Calculations on HfPtS₄ (No. 10) (-1.2% biaxial strain parallel to (100)) with GW (G0W0@LDA) (remark: doubtful: the step to a band edge, which was taken from another method's bands, may not hold here) yield a calculated smallest direct gap of 1.567 eV.

Calculations on rock salt GaN with hybrid DFT (HSE06) yield a calculated smallest direct gap of 4.116 eV. When GaN (wurtzite, P63mc) is measured, the band gap is 3.5 eV (300 K).

Calculations on SiC (No. 166) (uniaxial strain ∥ [11-20]: +1.6%) with DFT (PBE) yield a calculated smallest direct gap of 1.818 eV. As measured, unstrained SiC (3C, F-43m) has a smallest direct gap of 5.8 eV (X5v-X1c critical point transition, assigned with band calculation, reflectivity).

Calculations on Cu2O (Pn-3m) with GW (G0W0@PBE) yield a calculated smallest direct gap of 1.295 eV. In experiments on it, the band gap is 2.17 eV (cubic, 298 K).